r2SCAN meta-GGA gives Ir(Zn) in zinc blende ZnSe (F-43m) a d_NN(Ir–Se) at q = +2 of 2.41 Å, an off-centre displacement of the Ir atom at charge +2 of 0.04 Å, a d_NN(Ir–Se) at q = 0 of 2.50 Å, an off-centre displacement of the Ir atom at charge 0 of 0.03 Å, a d_NN(Ir–Se) at q = -1 of 2.44 Å and an off-centre displacement of the Ir atom at charge -1 of 0.35 Å.